DFT results

## BiIrTi6 in Pm-3
GGA-PBEsol results
ν (Hill average): 0.341
polycrystalline longitudinal sound velocity: 4.980 km/s
isotropic aggregate VS: 2.446 km/s
Debye temperature from elastic constants: 321.4 K

## Ti3HfCN3 in Pm-3m
DFT-LDA results
ν (Hill average): 0.216
polycrystalline longitudinal sound velocity: 8.666 km/s
isotropic aggregate VS: 5.213 km/s
Debye temperature from elastic constants: 800.9 K

## Sc3SnO in Pm-3m
vdW-DF3-opt2 results
ν (Hill average): 0.349
polycrystalline longitudinal sound velocity: 5.448 km/s
isotropic aggregate VS: 2.624 km/s
Debye temperature from elastic constants: 340.4 K

## cesium hexafluoroiodate(V) (CsIF6) in R-3
GGA-PBEsol results
remark: doubtful: two programs disagree under PBEsol
ν (Hill average): 0.240
polycrystalline longitudinal sound velocity: 2.020 km/s

## Pd4YMg in F-43m
r²SCAN results
ν (Hill average): 0.340
polycrystalline longitudinal sound velocity: 4.791 km/s
isotropic aggregate VS: 2.361 km/s
Debye temperature from elastic constants: 302.7 K

## ordered Cd0.5Zn0.5Rh in Fm-3m
HSE results
ν (Hill average): 0.331
polycrystalline longitudinal sound velocity: 4.809 km/s
isotropic aggregate VS: 2.415 km/s
Debye temperature from elastic constants: 327.5 K

## Cu2TiPt in Cmmm
GGA-PBEsol results
ν (Hill average): 0.357
polycrystalline longitudinal sound velocity: 4.805 km/s
isotropic aggregate VS: 2.268 km/s
Debye temperature from elastic constants: 319.7 K

## PdNiFe2 in Cmmm
r²SCAN results
ν (Hill average): 0.316
polycrystalline longitudinal sound velocity: 5.559 km/s
isotropic aggregate VS: 2.883 km/s
Debye temperature from elastic constants: 413.6 K

## BaKSb in F-43m
HSE results
ν (Hill average): 0.283
polycrystalline longitudinal sound velocity: 3.107 km/s
isotropic aggregate VS: 1.710 km/s
Debye temperature from elastic constants: 157.6 K

## Cu2AgIr in Pmm2
GGA-PBEsol results
ν (Hill average): 0.382
polycrystalline longitudinal sound velocity: 4.446 km/s
isotropic aggregate VS: 1.944 km/s
Debye temperature from elastic constants: 274.2 K

## LuBa2AsO6 in Fm-3m
vdW-DF2 results
ν (Hill average): 0.234
polycrystalline longitudinal sound velocity: 5.795 km/s
isotropic aggregate VS: 3.417 km/s
Debye temperature from elastic constants: 460.7 K

## AlCuNi in Imm2
GGA-PBEsol results
ν (Hill average): 0.349
polycrystalline longitudinal sound velocity: 5.853 km/s
isotropic aggregate VS: 2.817 km/s
Debye temperature from elastic constants: 415.4 K

## CaGe3S4 in Pm
r2SCAN+rVV10 results
ν (Hill average): 0.233
polycrystalline longitudinal sound velocity: 4.671 km/s
isotropic aggregate VS: 2.756 km/s
Debye temperature from elastic constants: 331.1 K

## β-strontium bromide in Fm-3m
GGA-PBEsol results
ν (Hill average): 0.340
polycrystalline longitudinal sound velocity: 3.339 km/s
isotropic aggregate VS: 1.645 km/s
Debye temperature from elastic constants: 172.2 K

## magnesium hexafluorotitanate (MgTiF6) in Fm-3m
AM05 results
ν (Hill average): 0.281
polycrystalline longitudinal sound velocity: 7.055 km/s
isotropic aggregate VS: 3.891 km/s
Debye temperature from elastic constants: 530.5 K

## pyrite-type magnesium ditelluride
PET-OMAD-S (machine-learned potential) results
ν (Hill average): 0.257
polycrystalline longitudinal sound velocity: 3.670 km/s
isotropic aggregate VS: 2.098 km/s
Debye temperature from elastic constants: 227.1 K